Formula, Space group, experiment, Functional, Result
SrMgVN3, No. 15, -, DFT-r2SCAN, D_calc 4.57 g/cc; formation energy with respect to competing phases 87 meV/atom; atomisation energy per atom 4.93 eV atom⁻¹
Sr4Cu3IrO12, No. 229, -, DFT-r2SCAN, calculated bandgap energy 0.0 eV
Co5H, No. 15, -, DFT-r2SCAN, E_f 0.0 eV atom⁻¹
Na3LaI3Br3, P21/c, -, r2SCAN+rVV10, D_calc 4.21 g/cc; atomisation energy per atom 3.39 eV atom⁻¹
CrMnPt2, I4/mmm, -, DFT-PBE, D_calc 14.34 g/cc; formation energy with respect to competing phases -12 meV/atom; atomisation energy per atom 5.19 eV atom⁻¹; total DOS at the Fermi energy 0.67 per eV per atom
As2O5, C2/c, As2O5 (P212121): cohesive energy 4.0329 eV per atom (0 K); As2O5 (phase not stated): density 4.32 g/cm³ (described as amorphous powder), DFT-r2SCAN, D_calc 4.79 g/cc; formation energy with respect to competing phases 80 meV/atom; atomisation energy per atom 3.98 eV atom⁻¹
Na3Ru4Ge4, I-43m, -, DFT-r2SCAN, D_calc 5.96 g/cc; formation energy with respect to competing phases 49 meV/atom; atomisation energy per atom 4.14 eV atom⁻¹; total DOS at the Fermi energy 0.73 per eV per atom
CaVSi2O6, No. 15, -, DFT-HSE06, calculated minimum vertical gap between the valence and conduction bands 3.36 eV; D_calc 3.56 g/cc